DFT results

Within r²SCAN+rVV10, an N atom (bonded to 2 C, and to Ru of the surface) of intact adsorbed imidazole on bare Ru(0001) (coverage 0.99 per nm²) is found to have a minimum bond distance r_min(N–C) of 1.37 Å, a maximum N–C bond length of 1.42 Å, a nitrogen–ruthenium bond distance to the surface of 2.14 Å and a perpendicular height above the outermost heavy atom of the adsorbate-free substrate of 2.2 Å.
An N atom (in C4H13HfN2O; bonded to 2 C and Hf, and to Hf of the surface; one of 2 alike) of the adsorbed product of the step O-Hf(NMe2)3* + H2O → O-Hf(NMe2)2(OH)* + HNMe2 (earlier: Hf(NMe2)4 binds at O-H and loses NMe2 as HNMe2) on hydroxylated m-HfO2(-111) slab with 2.3 singly coordinated and 2.3 bridge-bonded OH groups per nm² of surface (coverage 0.76 per nm²) was studied in r²SCAN+rVV10 (remark: the product may have lower forms), where its minimum bond distance r_min(N–C) equals 1.47 Å, its maximum N–C bond length equals 1.48 Å, its d_N-Hf equals 2.16 Å, its nitrogen–hafnium bond distance to the surface equals 2.37 Å and its perpendicular height above the outermost heavy atom of the adsorbate-free substrate equals 0.6 Å.
An N atom (bonded to 2 C, and to Si of the surface) of intact adsorbed imidazole on amorphous SiO2 with 4.1 F per nm² (coverage 0.69 per nm²) was studied in r²SCAN+rVV10 (remark: one small patch, and a learned potential made the glass; the surface is metastable, as it has a lower form), where its minimum bond distance r_min(N–C) equals 1.33 Å, its maximum N–C bond length equals 1.38 Å, its nitrogen–silicon bond distance to the surface equals 1.89 Å and its perpendicular height above the outermost heavy atom of the adsorbate-free substrate equals -2.0 Å.
Within r²SCAN+rVV10, an N atom (bonded to 2 C, and to 2 Mo of the surface) of intact adsorbed imidazole on clean Mo(110) (coverage 0.89 per nm²) is found to have a minimum bond distance r_min(N–C) of 1.42 Å, a maximum N–C bond length of 1.45 Å, a shortest N–Mo_surf bond distance of 2.16 Å, a d_max(N–Mo_surf) of 2.25 Å and a perpendicular height above the outermost heavy atom of the adsorbate-free substrate of 1.7 Å.